First-principles data

PBEsol on HSE06 geometries predicts that interstitial H (charge -1; 4.2 Å into the monoclinic HfO2 from the interface; nearest its centre are H at 0.0 Å, Hf at 2.1 Å and Hf at 2.1 Å) in a stack of amorphous SiO2 with a monoclinic HfO2(001) overlayer (remark: atoms' shifts narrowly missed their lab check; one small model of the interface) has an initial-state Hf 4f binding energy shift due to the defect, for a single atom 3.2 Å from the defect centre of -0.08 eV.